When As substituting for Se in W2SeTe3 (P-3m1) (1 in 8) is calculated with LDA (remark: doubtful: it includes the strain energy of another functional's geometry), the substitution energy is 1.38 eV.
We ran PET-OMat-S (machine-learned potential) on Pb substituting for Ga in PtPdAgGa (P4mm) (1 in 8) and found that its substitution energy is 2.30 eV.
When Pb at the Ga position (PbGa) (5-fold site) in Ca₂Zn₄Ga₃Al (C222) (1 in 9) is calculated with HSE, the substitution energy is 0.46 eV.
When Te at the As position (TeAs) (site 1 of 2) in Ga₄As₃Bi (C2) (1 in 18) is calculated with PET-OMAD-S+D3(BJ) (machine-learned potential), the substitution energy is 0.20 eV.
We ran SevenNet-l3i5 (machine-learned potential) on Sn at the Si position (SnSi) in Li₄Pt₃Si (R32) (1 in 4) and found that its substitution energy is 1.30 eV.
When Bi at the Se position (BiSe) (site 2 of 3) in Ta₂PdSe₆ (C2/m) (1 in 18) is calculated with MS0 (remark: doubtful: it includes the strain energy of another functional's geometry), the substitution energy is 1.96 eV.
We ran vdW-DF on Pb at the Sn position (PbSn) in Zn₂SnSe₄ (I4̄) (1 in 5) (remark: doubtful: it includes the strain energy of another functional's geometry) and found that its substitution energy is 0.71 eV.
When In at the Ti position (InTi) in TiAl₂ (Cmmm) (1 in 12) is calculated with HSE, the substitution energy is 2.83 eV.
When Sn at the P position (SnP) (next to 2 Al and 2 B) in Al₃BP₃As (Pmm2) (1 in 12) is calculated with r²SCAN+D3(BJ)-ATM (remark: doubtful: it includes the strain energy of another functional's geometry), the substitution energy is 2.07 eV.
When Ga at the N position (GaN) in CN (Pnnm) (1 in 24) is calculated with HSE, the substitution energy is 6.30 eV.
We ran HSE on Zr substituting for Ag in chalcopyrite AgInS2 (I-42d) (1 in 10) (remark: doubtful: it includes the strain energy of another functional's geometry) and found that its substitution energy is 0.39 eV.
We ran GGA-PBEsol on Si at the P position (SiP) (8-fold site) in Sr₃Cd₂P₄ (C2/m) (1 in 16) and found that its substitution energy is 1.21 eV.
We ran r²SCAN+D3(BJ) on S at the As position (SAs) in ordered InP₀.₇₅As₀.₂₅ (I2₁2₁2₁) (1 in 4) and found that its substitution energy is 0.12 eV.
When Pd at the Ni position (PdNi) (site 1 of 3) in parkerite-type Ni₃Bi₂Se₂ (1 in 12) is calculated with SevenNet-0 (machine-learned potential), the substitution energy is -0.28 eV.
We ran HSE on Ta substituting for Mo in V2Mo2Al3 (R-3m) (1 in 8) and found that its substitution energy is 0.58 eV.
When As substituting for P (next to 4 Sc, 4 Ti and 1 Zr) in ScZrTi2P2 (I4mm) (1 in 10) is calculated with r²SCAN+SOC (remark: doubtful: it includes the strain energy of another functional's geometry), the substitution energy is 0.43 eV.